crystal & symmetry & theory & remark & energy of mixing from CsLuS2 and CsLaS2 in the R-3m structure [meV/atom] \\
\hline
Cs3La2LuS6 & C2/m & PBE+D3(BJ) & doubtful: it includes the strain energy of another functional's geometry & 11.72 \\